- Al5N2As3 (No. 160): PET-OMat-S (machine-learned potential) lowest Γ-point phonon frequency excluding acoustic modes (imaginary reported as negative) 47.88 1/cm
- rhombohedral aluminum carbide (No. 166): DFT-PBEsol electron effective mass 0.34 m_0